DFT results

* product complex of the gas-phase ligand exchange Pt(CH3)2(cod) + AlI3 → Pt(CH3)(cod)I + Al(CH3)I2, singlet; cod: 1,5-cyclooctadiene: ωB97X-D3(BJ) d(Pt–C) for the bond broken by the reaction 5.19 Å, Mayer bond order for the platinum–carbon bond that undergoes cleavage in the reaction 0.00, d(Al–I) for the bond broken by the reaction 2.58 Å, Mayer bond order for the aluminum–iodine bond that undergoes cleavage in the reaction 0.76, r(Pt–I) for the bond made in the reaction 2.77 Å, Mayer bond index of the Pt-I bond that the reaction creates 0.47
* transition state of the gas-phase protolysis Pt(CH3)2CpI + HI → Pt(CH3)CpI2 + CH4, singlet PES, step 2/2: ωB97X-D3(BJ) d(Pt–C) for the bond broken by the reaction 2.77 Å, Mayer bond order for the platinum–carbon bond that undergoes cleavage in the reaction 0.24, d(H–I) for the bond broken by the reaction 2.90 Å, Mayer bond order for the hydrogen–iodine bond that undergoes cleavage in the reaction 0.04, r(Pt–I) for the bond made in the reaction 3.67 Å, Mayer bond index of the Pt-I bond that the reaction creates 0.28